According to r2SCAN meta-GGA, interstitial He in Pd in Fm-3m (another low site, He next to 3 Pd, 1.42 Å from the nearest ideal Pd site) (remark: run without spin, though r2SCAN would give the crystal moments) has a Bader charge on He of -0.06 e and a QTAIM atomic basin volume of He of 3.6 Å³.
According to r2SCAN meta-GGA, He in an interstitial position in ZrN (zirconium nitride) in #225 (most stable position, He coordination: 4 N + 4 Zr) has a Bader charge on He of -0.11 e and a QTAIM atomic basin volume of He of 3.4 Å³.